Simulation summary

According to PET-OMat-S (machine-learned potential), RbMnSe2 (space group I-4m2) has an E_f of -0.7 eV atom⁻¹. According to DFT (r2SCAN), orthorhombic ordered Hf0.5Ti1.5CN (space group Pmmm) has an E_f of -1.5 eV atom⁻¹. At the DFT (r2SCAN) level, tetragonal Al1 Nb1 O6 Sr2 (space group P4/mmm) shows an E_f of -3.3 eV atom⁻¹. At the DFT (LDA) level, cubic Al1 Cu1 F4 (space group P-43m) shows an E_f of -2.6 eV atom⁻¹. According to DFT (LDA), chalcopyrite BeGeN2 has an E_f of -1.0 eV atom⁻¹. At the vdW-DF level, WTiTe4 (space group Cmm2) (remark: doubtful: it includes the strain energy of another functional's geometry) shows an E_f of -0.2 eV atom⁻¹. According to hybrid DFT (HSE06), monoclinic B1 C1 Ni2 (space group Cc) (remark: doubtful: it includes the strain energy of another functional's geometry) has an E_f of 0.2 eV atom⁻¹. At the DFT (r2SCAN) level, Cd4SnS5 (space group I4/mmm) shows an E_f of -0.6 eV atom⁻¹. According to hybrid DFT (HSE06), rhombohedral As7 Ga6 In1 (space group R3m) (remark: doubtful: it includes the strain energy of another functional's geometry) has an E_f of -0.4 eV atom⁻¹. According to hybrid DFT (HSE06), double perovskite Ba2ScTaO6 (space group Fm-3m) has an E_f of -3.4 eV atom⁻¹. At the DFT (r2SCAN) level, tetragonal Cu2 Hg1 S4 Sb1 (space group I-42m) shows an E_f of -0.2 eV atom⁻¹. At the DFT (LDA) level, orthorhombic B4 Cr1 W3 (space group Imm2) (remark: doubtful: it includes the strain energy of another functional's geometry) shows an E_f of -0.5 eV atom⁻¹.